Simulation summary

HfO2 (Pca2_1, no. 29), iron interstitial
functional: HSE06
shortest Fe–O separation, defect charge +5: 1.79 Å
shortest Fe–O separation, defect charge +4: 1.80 Å
shortest Fe–O separation, defect charge +3: 1.83 Å
shortest Fe–O separation, defect charge +2: 1.86 Å
shortest Fe–O separation, defect charge +1: 1.92 Å
shortest Fe–O separation, defect charge 0: 1.90 Å